[optB88-vdW] TlAuI6 in C2/m, (110) face, 12.9 Å film: IP = 6.21 eV
[r2SCAN+SOC] Cd2OS in Cmc21, (110) surface, 7.0 Å film (remark: doubtful: the cells may differ in a second way, such as a distortion that only some of them made, so their differences needn't come from the stated change): IP = 6.13 eV
[GGA-PBEsol] Ge9C, slab cut parallel to the (010) plane, about 8 Å thick: IP = 4.63 eV
[HSE] Ag2HgSiSe4 in I-42m, (100) surface, 11.7 Å film: IP = 6.40 eV
[rev-vdW-DF2] ordered In0.5Al0.5S in C2/m, (110) face, 15.2 Å film: IP = 5.26 eV
[HISS] YO2 in C2/m, (010) face, 9.3 Å film: IP = 5.47 eV
[r2SCAN+D4] CdZn3S2Se2 in Cm, (010) surface, 7.9 Å film: IP = 6.13 eV
[HISS] LaSbO4 in C2/c, (001) surface, 4.1 Å film: IP = 7.00 eV
[HSE] NaSnBr3, Cl-on-Br substitution (next to 3 Na and 3 Sn) in a sheet, 1 in 12: IP = 6.86 eV
[r2SCAN+SOC] TaGaOCl4, Br-on-Cl substitution in a sheet, 1 in 16: IP = 7.16 eV
[r²SCAN] MgSnBi2 in I-42d, (110) face, 9.5 Å film: IP = 4.58 eV
[GGA-PBEsol] PbSn2Te3 in Immm, (010) face, 12.7 Å film: IP = 4.18 eV
[HISS+SOC] Cs3K2AuAs2, slab cut parallel to the (11-20) plane, about 9 Å thick (on the ordered crystal's own axes), with Ag for the outermost Au: IP = 2.60 eV
[r²SCAN] ordered PdSe0.5S1.5 in Pc, atomically thin sheet, 2 layers: IP = 5.17 eV
[HLE16] SrCaMgAsSb in Cmc21, (100) face, 4.5 Å film: IP = 3.98 eV
[HSE] MgCd2Cl6, neutral Cl vacancy (next to 3 Cd) in a sheet, 27-atom cell (remark: doubtful): IP = 5.78 eV
[LDA] Sc2AlNbO7 in Cm, (010) face, 13.3 Å film: IP = 6.37 eV
[r²SCAN] CaZnSn in F-43m, (110) surface, 9.3 Å film: IP = 3.62 eV
[r²SCAN] Ba2SnBi2 in Cmc21, (100) face, 7.0 Å film (remark: doubtful): IP = 2.90 eV
[r²SCAN] ordered Sc0.4In0.4Ga0.2N in Immm, (010) face, 4.6 Å film: IP = 4.31 eV
[HSEsol] CdInSbS in R3m, (11-20) face, 11.0 Å film: IP = 5.31 eV
[SCAN+rVV10] Rb2KTcO4 in I-4, (100) face, 6.3 Å film: IP = 2.71 eV
[LDA] InS in R-3m, sheet, 2 layers: IP = 6.29 eV
[HSE] ordered Hg0.2Zn0.8S0.2Te0.8 in R3m, (11-20) face, 8.5 Å film: IP = 5.75 eV